Within HSE06 + SOC, an In0.125Al0.5Ga0.375N/Ga0.0625Al0.9375N heterostructure on a (0001) GaN substrate (remark: this method failed a lab check: barrier for holes) is found to have a hole barrier from In0.125Al0.5Ga0.375N into Ga0.0625Al0.9375N of 0.356 eV. Within a dielectric-dependent hybrid + SOC, β-Al0.75Ga1.25O3/β-AlGaO3 on β-AlGaO3(001) (remark: this method failed a lab check: barrier for holes) is found to have a hole barrier from β-Al0.75Ga1.25O3 into β-AlGaO3 of 0.074 eV. Within a dielectric-dependent hybrid + SOC, PbZr0.5Ti0.5O3/Ba0.5Pb0.5TiO3 on PbZr0.5Ti0.5O3(001) is found to have a hole barrier from PbZr0.5Ti0.5O3 into Ba0.5Pb0.5TiO3 of 0.202 eV, a calculated bandgap of PbZr0.5Ti0.5O3 of 3.160 eV and a calculated bandgap of Ba0.5Pb0.5TiO3 of 2.629 eV. Within HSE06 + SOC, an Al0.75Ga0.25As0.3125P0.5625Sb0.125/Ge heterostructure on a (110) Ge substrate is found to have a hole barrier from Al0.75Ga0.25As0.3125P0.5625Sb0.125 into Ge of -1.077 eV, a calculated bandgap of Al0.75Ga0.25As0.3125P0.5625Sb0.125 of 1.755 eV and a calculated bandgap of Ge of 0.716 eV. Within a dielectric-dependent hybrid + SOC, a La0.5Y0.5Al0.25Sc0.75O3/Ag0.5K0.5NbO3 heterostructure on a (001) Ag0.5K0.5NbO3 substrate is found to have a hole barrier from La0.5Y0.5Al0.25Sc0.75O3 into Ag0.5K0.5NbO3 of -0.439 eV, a calculated bandgap of La0.5Y0.5Al0.25Sc0.75O3 of 6.408 eV and a calculated bandgap of Ag0.5K0.5NbO3 of 2.731 eV. Within HSE06 + SOC, a Ga0.3125Al0.6875N/Ga0.5Al0.5N heterostructure on a (0001) AlN substrate (remark: this method failed a lab check: barrier for holes) is found to have a hole barrier from Ga0.3125Al0.6875N into Ga0.5Al0.5N of -0.162 eV. La0.5Bi0.5ScO3/PbSnO3 on La0.5Bi0.5ScO3(001) was studied in a dielectric-dependent hybrid + SOC, where its hole barrier from La0.5Bi0.5ScO3 into PbSnO3 equals 0.114 eV, its calculated bandgap of La0.5Bi0.5ScO3 equals 3.841 eV and its calculated bandgap of PbSnO3 equals 3.020 eV. Ge/ZnSe on GaAs(110) was studied in HSE06 + SOC, where its hole barrier from Ge into ZnSe equals 1.554 eV, its calculated bandgap of Ge equals 0.711 eV and its calculated bandgap of ZnSe equals 2.318 eV. Experiment gives the interface of Ge with ZnSe a valence band offset of 1.4 eV (in size, no intralayer).